Q: What does LDA on r²SCAN+rVV10 geometries give for the 180° domain wall parallel to (10-10) in Al₀.₅₇₄Mg₀.₂₁₃Zr₀.₂₁₃N (wurtzite, P6_3mc) (zigzag inversion domain boundary (IDB*), single random configuration of 216 sites) (remark: not checked against measurements; the path didn't fully converge)?
A: The average barrier to domain-wall displacement by one step with the wall constrained to stay planar is 218 mJ/m².

Task: estimate the LDA on r²SCAN+rVV10 geometries result for the 180° domain wall parallel to (10-10) in Al₀.₇₉₆B₀.₂₀₄N (wurtzite, P6_3mc) (zigzag inversion domain boundary (IDB*), single random configuration of 216 sites) (remark: not checked against measurements; the path didn't fully converge).
Answer: average barrier to domain-wall displacement by one step with the wall constrained to stay planar 447 mJ/m²

Task: estimate the HSE06 on r²SCAN+rVV10 geometries result for the 180° domain wall parallel to (11-20) in Al₀.₇₅₀Y₀.₂₅₀N (wurtzite, P6_3mc) (armchair inversion domain boundary, single random configuration of 240 sites) (remark: not checked against measurements; the path didn't fully converge).
Answer: average barrier to domain-wall displacement by one step with the wall constrained to stay planar 178 mJ/m²

Q: What does r²SCAN on r²SCAN+rVV10 geometries give for the 180° ferroelectric domain wall parallel to (010) in the polar orthorhombic (Pca2_1) phase of Hf₀.₉₂₉Y₀.₀₃₆Nb₀.₀₃₆O₂ (inverted tetragonal order, polar layers lined up across the wall, wall region of Pbca type, single disorder realization, 168 sites) (remark: not checked against measurements; its three steps pass no Nb)?
A: The mean barrier for the wall to move one step, held flat (with oxygen crossing the cation plane) is 300 mJ/m².